Simulation summary

* CH3NCCH2(a) → CH3N(a) + CH2C(a) at the Al-terminated Ni2Al3(10-11) surface: r²SCAN+rVV10//rev-vdW-DF2 (remark: the same calculation in rev-vdW-DF2 missed its lab check; the barrier may be far too high, as the path may not begin at the reactant's lowest pose) intrinsic activation energy of the surface step, from the adsorbed reactant 1.60 eV, TS energy vs. gas-phase reactant -1.80 eV
* C [Fd-3m], Mg on C's site, net spin 3 μB at charge +1 and 2 μB at charge 0: HISS (remark: such values missed their lab check) vertical optical emission energy, conduction band to defect, charge +1 before capture 4.21 eV, E_abs for electron photoemission to the conduction band from q = 0 (vertical) 4.62 eV, vertical emission energy for radiative capture of a hole by the defect in charge state 0 1.40 eV, vertical photoionization energy for hole emission from charge state +1 1.80 eV
* aqueous-phase Si–H bond breaking induced by the NH2O⁻ ion in the Si native-oxide model cluster Si(OSiH3)(SiH3)2–H, explicit solvation by 3 further H2O, 1 mol dm⁻³ etchant, by an associative mechanism: B3LYP-D4/C-PCM (remark: this method missed its lab check) increase in Gibbs energy at 25 °C across the pair of points setting the barrier in ωB97M-V 61.0 kJ mol⁻¹
* ferroelectric lithium niobate, Au replacing Nb: DD-RSH-CAM (remark: this charge state isn't settled) dNN(Au–O) at q = +4 1.90 angstrom, distance of the Au atom from the lattice site, charge +4 0.58 angstrom, dNN(Au–O) at q = +3 1.94 angstrom, distance of the Au atom from the lattice site, charge +3 0.32 angstrom, dNN(Au–O) at q = +2 1.93 angstrom, distance of the Au atom from the lattice site, charge +2 0.28 angstrom
* Zr at the Σ27(115)[1-10] STGB in fcc Cu, one segregated atom for every 1.00 nm² of boundary: PBEsol (remark: the same calculation in r2SCAN missed its lab check) solute binding energy at the most stable site relative to a substitutional site in bulk Cu, negative if bound -0.91 eV
* hexagonal gallium nitride, complex of Be replacing Ga and As replacing N, q = +1, point group Cs: PBEsol at r²SCAN's lattice (remark: the structure may be metastable in r2SCAN; the structure changed as it relaxed) average distance between the defect Be atom and 3 neighboring N atoms 1.706 angstrom
* (01-12) InF3, ligand transfer F* + SOCl2 → Cl* + SOFCl, which hands Cl to a top In atom (originally bonded to 6 F), surface unit cell of 1.17 nm²: transition-state theory on r²SCAN+rVV10 (remark: this method missed its lab check on barriers; the barrier may be largely the molecule's release from another site) log10 of the rate per vacant site in s⁻¹ for barrier crossing from the gas phase, 1 Torr and 150 °C 1.6, log10 of the rate per vacant site in s⁻¹ for barrier crossing from the gas phase, 1 Torr and 250 °C 1.5, log10 of the rate per vacant site in s⁻¹ for barrier crossing from the gas phase, 1 Torr and 350 °C 1.5, log10 of the rate coefficient in s⁻¹ for crossing the activation barrier from the adsorbed state, 150 °C 7.2, log10 of the rate coefficient in s⁻¹ for crossing the activation barrier from the adsorbed state, 250 °C 8.4, log10 of the rate coefficient in s⁻¹ for crossing the activation barrier from the adsorbed state, 350 °C 9.2
* CuAu-type In0.5Ga0.5As, Sb replacing Ga, spin magnetic moments of 0 and 1 μB in charge states +2 and +1, respectively: r2SCAN (remark: this method missed its lab check) double donor level (+1/+2) above Ev 0.25 eV, double donor level (+1/+2) below Ec 0.05 eV
* aqueous [Mn(NH3)5(H2O)]³⁺ + e⁻ → [Mn(NH3)5(H2O)]²⁺: r²SCAN-D4/SMD//B3LYP-D4 with 12 explicit outer waters (remark: the method's mean absolute error on like measurements is 0.30 V) standard electrode potential vs SHE 0.40 V
* gas-phase dissociation Co(CO)(NO)(NCMe)⁻ (rearranged) → Co(CO)(NO)⁻ + MeCN, NCMe: acetonitrile: ωB97M-V//ωB97X-D3(BJ) (remark: not checked against measurements; the double hybrid and the other functionals disagree; the ion may have a lower form; spin-contaminated) 0 K dissociation energy 0.52 eV
* 3C-silicon carbide [F-43m, No. 216], Mn replacing Si, polytype 3C, defect charge 0, total spin 3/2, point group close to Cs: PBEsol on HSE06 geometries total carbon spin population 0.01 electrons, total manganese spin population 2.58 electrons, total silicon spin population 0.41 electrons
* otherwise H-covered Ge(110), band of the Ge-H stretch of GeH bonded to three Ge (one mode per cell) beside the reacting site before the step SiH4(g) → SiH3* + H* (at two bonded surface atoms (bare Ge and bare Ge)), 1.4 nm² cell: r²SCAN+rVV10 (remark: not checked against measurements) IR intensity per cell with the field normal to the surface 17 km/mol
* rutile germania [P4_2/mnm, No. 136], Os replacing Ge, spin magnetic moments of 3 and 2 μB in charge states +1 and 0, respectively: DD-r²SCAN (remark: the spin is unsure; such values missed their lab check) vertical optical emission energy, conduction band to defect, charge +1 before capture 1.97 eV, E_abs for electron photoemission to the conduction band from q = 0 (vertical) 3.48 eV, vertical emission energy for radiative capture of a hole by the defect in charge state 0 1.52 eV, vertical photoionization energy for hole emission from charge state +1 3.03 eV
* hexagonal GaN (P63mc) with Cl substituting for 2.78% of the N atoms (1.2×10²¹ cm⁻³), neutral dopants on a regular lattice, r2SCAN cell of the dopant-free crystal: r2SCAN (remark: the same calculation in HSE06 missed its lab check) spin-orbit-induced relative change in m*_opt of the undoped host at equivalent rigid-band electron doping 0.0 %
* wurtzite AlN co-doped with Mg (6.25% of cation sites) and W (2.08% of cation sites), cell relaxed to zero stress, single Al44Mg3WN48 SQS, all units switched together via the layered hexagonal phase: r²SCAN+rVV10 mean anion shift relative to the cation sublattice 1.165 angstrom, average dynamical charge per anion along the switching path -2.99 e
* adsorbate-free Al(111), O atom (in H2O; bonded to 2 H, and to Al of the surface) of reacted H2O2 (split into H2O (on Al) and O (on Al)), surface coverage 0.91 nm⁻²: r²SCAN ΔSCF on r²SCAN+rVV10 geometries (remark: not checked against measurements; other products may be lower) vacuum-referenced O 1s binding-energy shift ΔEb (adsorbate-free work function φ added) from O attached to H and O in gaseous H2O2 -2.08 eV, initial-state part of the O 1s shift (relative to O bonded to H and O in gaseous H2O2, after adding the adsorbate-free surface's work function) 1.13 eV, final-state (screening) part of the O 1s shift (relative to O bonded to H and O in gaseous H2O2, after adding the adsorbate-free surface's work function) -3.21 eV
* amorphous In-Ga oxide (In:Ga = 3:1), O atom (bonded to 3 In; 3.12 Å from the defect) at an O vacancy (charge 0; the missing O was bonded to 3 In and 1 Ga; nearest metals In at 1.7 Å, In at 2.0 Å, Ga at 2.4 Å, In at 2.7 Å and In at 3.6 Å): r2SCAN (remark: not checked against measurements; a learned potential made the glass; with the core hole its sign may differ) O 1s binding energy shift without final-state effects, relative to the O average in the defect-free film -0.37 eV, initial-state ΔBE(O 1s) vs. the same atom without the defect -0.13 eV
* aqueous cleavage of the Si-N bond of Si(OPO(OH)2)(OH)2-NHSiH3 (a cluster model of nitride in phosphoric acid) by HF2⁻ with NH4⁺, associative mechanism, 3 additional explicit waters, preformed etchant complex at 1 mol/L: r²SCAN-D4/SMD//B3LYP-D4 (remark: this method missed its lab check; ωB97M-V's Si-N barriers are far below those from measured etch rates) Δ‡G at 25 °C (greatest increase from the reactants or any preceding local minimum) 18.1 kJ mol⁻¹, log₁₀(k_TST/s⁻¹) per bond (25 °C, [preassociated etchant] = 1 M) 9.6
* the reaction MoO2(acac)2* → MoO2(acac)* + acac* on Mo(110) precovered with 9.1 CO per nm², 1.75 nm² cell, acac: acetylacetonate: rev-vdW-DF2 (remark: this method missed its lab check on clean surfaces' barriers; DFT didn't follow the whole path) intrinsic activation energy of the surface step, from the adsorbed reactant 1.44 eV, TS energy vs. gas-phase reactant -2.34 eV, transition-state energy relative to that on the clean surface, both referenced to the gas phase 3.62 eV
* tungsten carbide [P-6m2, No. 187], In diffusing by the vacancy mechanism, substitutional on the W site, paired with V_W: optB86b-vdW on r²SCAN geometries (remark: not checked against measurements; activation energies built on it missed their lab check) migration barrier within the (001) plane 4.16 eV, Em (3D), upper bound 4.16 eV, highest saddle-point energy for solute jumps, relative to the most stable solute–vacancy pair 1.66 eV
* amorphous GaZnO_x (Ga/Zn = 5/1), O atom (bonded to 2 Ga; to 2 Ga and 1 Zn without the defect; 1.55 Å from the defect) at interstitial H (charge -1; as a hydroxyl; nearest metals Ga at 2.3 Å, Ga at 2.4 Å, Ga at 2.4 Å, Zn at 2.7 Å and Ga at 3.1 Å): r2SCAN (remark: not checked against measurements; a learned potential made the glass; metals trap two of the electrons; includes a lasting rearrangement of the glass; without the cell's charged background, about 0.2 eV higher per unit of positive charge; with the core hole its sign may differ) O 1s binding energy shift without final-state effects, relative to the O average in the defect-free film -0.55 eV, initial-state ΔBE(O 1s) vs. the same atom without the defect -0.25 eV
* Y-substituted AlN in the layered hexagonal phase, kept flat, with Y at 33.3% cation-site occupancy, in-plane lattice fixed to that of wurtzite (0001) at +1% biaxial strain, one Al32Y16N48 special quasirandom structure: LDA (remark: not checked against measurements) ΔE vs. wurtzite film 251.6 meV per formula unit
* α-cristobalite SiO2(101) with 4.9 single silanols per nm², band of the Hf-N stretch of NH2 bonded to Hf and N (one mode per cell) at the reacting site after the step O-HfCl3* + N2H4 → O-HfCl2(NHNH2)* + HCl (earlier: HfCl4 binds at O-H and loses Cl as HCl), 1.6 nm² cell: r²SCAN+rVV10 (remark: the product may have lower forms; less sure, as it couples to atoms that were held) relative weight of the specified vibration in the band 54 %
* a-InGaZnO (In:Ga:Zn = 2:1:2), O atom (bonded to 2 In and 1 Zn; to 2 In, 1 Ga and 1 Zn without the defect; 3.10 Å from the defect) at interstitial H (charge +1; as a hydroxyl; nearest metals Zn at 2.5 Å, In at 2.7 Å, Zn at 2.7 Å, In at 2.8 Å and In at 3.5 Å): LAK on r²SCAN geometries (remark: such values missed their lab check; a learned potential made the glass; includes a lasting rearrangement of the glass; the sign means little, as η is near 1) ¹⁷O quadrupolar coupling constant C_Q -3.24 MHz
* aminated (001) surface of monoclinic HfO2 with 3.8 bridging NH2 and 3.8 bridging OH groups per nm², surface Hf atom (bonded to 5 O and N, and to S of the adsorbate; 1.3 Å below the adsorbate-free surface's top heavy atom) beside intact adsorbed H2S, surface coverage 0.95 nm⁻²: r²SCAN+rVV10 (remark: the surface is metastable, as it has a lower form) minimum Hf–O bond length 1.99 angstrom, Hf-O bond length (max) 2.22 angstrom, internuclear distance of the hafnium-nitrogen bond 2.21 angstrom, Hf–S bond length to the adsorbate 3.07 angstrom
* wurtzite-phase AlN in which 2.08% of the anions are replaced by carbon and 2.08% by oxygen, mechanically free, Al48CN46O cell, homogeneous polarity inversion along the layered hexagonal pathway: PBEsol (remark: the same calculation in r2SCAN+rVV10 missed its lab check; real films switch at far lower fields) Ec,int from the path's maximum slope, forward direction 26.9 MV/cm, intrinsic coercive field from the maximum slope of the switching path, backward 27.0 MV/cm
* ordered Hf0.5Zr0.5O2 [Pc, No. 7], N at an interstitial site, M_tot = 0 μ_B at q = +3, M_tot = 1 μ_B at q = +2, metastable state at q = +3: HISS (remark: such values missed their lab check) vertical optical emission energy, conduction band to defect, charge +3 before capture 3.47 eV
* SiCl2_ads on rhodium (100): rev-vdW-DF2 (remark: this method missed its lab check; some starts fell apart, so it may be short-lived) surface binding energy of the adsorbate, Eb (negative if bound) -3.60 eV, formation energy taking HCl(g), SiH4(g) and H2(g) as reference states -3.80 eV
* layered hexagonal GaN co-doped with 12.5 cat% Li and 25 cat% Ti, held flat, no applied stress, one SQS realization with cell contents Ga30Ti12Li6N48: HSE06 on r²SCAN+rVV10 geometries (remark: this method missed its lab check) theoretical bandgap energy (counting any defect levels) 2.28 eV
* gaseous GeH3(vinyl), name: vinylgermane: binary-encounter-Bethe (BEB) theory on Hartree-Fock orbitals with an ωB97M-V threshold (remark: this method missed its lab check) maximum total EI cross section 9.25 Å²
* amorphous GaZnO_x (Ga/Zn = 1/1), O atom (neighbours Ga at 1.83 Å (which has 4 O), Zn at 1.93 Å (4 O), Zn at 1.97 Å (5 O)), undefected host, quenched structure no. 1, broadening width 1 eV, energies corrected to reproduce the experimental peak in ZnO: r²SCAN with half a core hole (remark: not checked against measurements; a learned potential made the glass) maximum cross-section σ_max of the 1st of 2 O K-edge absorption peaks 1.25 Mb, O K-edge XAS peak cross-section (peak 2 of 2) 1.17 Mb
* β-gallium(III) oxide, complex of a vacancy on the O sublattice and S replacing O, 3-fold Ga-coordinated O site (mean distance 1.91 Å) and 3-fold Ga-coordinated O site (mean distance 1.91 Å), total magnetic moment 1 μB for q = +1 and 0 μB for q = 0, metastable configuration for q = 0: DD-r²SCAN + one-dimensional multiphonon theory with HSE06 coupling (remark: one charge is never the lowest (negative U); one vibration describes it poorly; the host also self-traps holes; such values missed their lab check badly, and real capture can be far faster) direct MPE hole capture cross section at room temperature (initial charge 0) 1.2e-23 cm²